When the reaction H2* → 2 H* on Ru(0001) precovered with 1.9 dmpd per nm² (1.59 nm² cell, dmpd: 2,4-dimethylpentadienyl) is calculated with r²SCAN+rVV10//rev-vdW-DF2 (remark: the same calculation in rev-vdW-DF2 missed its lab check on clean surfaces' barriers), the reverse activation barrier from the separately adsorbed products is 0.79 eV and the energy of the transition state relative to the gas-phase reactant is -0.33 eV. When wz-AlN:Mg,Ti with 12.5% Mg and 12.5% Ti as percentages of all cation sites (stress-free, Al₃₆Mg₆Ti₆N₄₈ SQS supercell, one configuration, monodomain) is calculated with r²SCAN+rVV10 (remark: not checked against measurements), the piezoelectric constant e33 is 1.96 C/m², the piezoelectric constant e31 is -0.62 C/m², the piezoelectric constant e15 is -0.24 C/m² and the piezoelectric constant e31,f of a clamped film is -1.47 C/m².